formula	system	functional	remark	result
an NbOI2-type monolayer of TaOClI (Cl above, I below)	relaxed from a polar start	LDA	not checked against measurements; it has no polar well	periodicity along the metal-oxygen chain axis 3.830 Å; lattice parameter along the halogen-bridged axis 7.005 Å; height difference h between the uppermost and lowermost atomic planes 4.20 Å; metal dimerization, long minus short metal-metal distance across the halogen bridges 1.058 Å; electrostatic potential difference (top vacuum minus bottom vacuum) -0.971 V
NbOI2-type TaOFCl monolayer with Cl-bridged metal dimers (Cl and F alternating on the bridges)	optimized after seeding polar displacements	r²SCAN	not checked against measurements; it has no polar well	periodicity along the metal-oxygen chain axis 3.832 Å; lattice parameter along the halogen-bridged axis 6.208 Å; height difference h between the uppermost and lowermost atomic planes 3.91 Å; metal dimerization, long minus short metal-metal distance across the halogen bridges 0.447 Å